## orthorhombic CsPuNbO6 (Imma)
r²SCAN+U results
computed Eg (direct): 1.14 eV
computed Eg^SOC: 0.90 eV

## C16H14F6N4O6S2Te2 (P-1)
r²SCAN+rVV10 results
mean F Bader volume: 14.6 Å^3